With EAM (force field), we obtain for FePtPd3Ni3 (space group Pmm2) a lowest Γ-point phonon frequency excluding acoustic modes (imaginary reported as negative) of 100.1 1/cm.
With PBEsol, we obtain for Mo8Ru (space group I4/mmm) a lowest Γ-point phonon frequency excluding acoustic modes (imaginary reported as negative) of 122.2 1/cm.
Calculations on PbSe3 (space group P2_1/m) with LDA yield a lowest Γ-point phonon frequency excluding acoustic modes (imaginary reported as negative) of 33.87 1/cm.
Calculations on CoNi2Ag3Pt6 (space group Pm) with SevenNet-0 (machine-learned potential) yield a lowest Γ-point phonon frequency excluding acoustic modes (imaginary reported as negative) of 41.33 1/cm.
With EAM (force field), we obtain for FeCo3Pd (space group P21/m) a lowest Γ-point phonon frequency excluding acoustic modes (imaginary reported as negative) of 115.2 1/cm.
Calculations on TiPtSi (space group P-62m) with PET-OMat-S (machine-learned potential) yield a lowest Γ-point phonon frequency excluding acoustic modes (imaginary reported as negative) of 67.93 1/cm.
With PBEsol, we obtain for NiAl2Cu3 (space group Pmmm) a lowest Γ-point phonon frequency excluding acoustic modes (imaginary reported as negative) of 134.8 1/cm.
Calculations on YAgAl (space group P-6m2) with PET-OMat-S (machine-learned potential) yield a lowest Γ-point phonon frequency excluding acoustic modes (imaginary reported as negative) of 79.33 1/cm.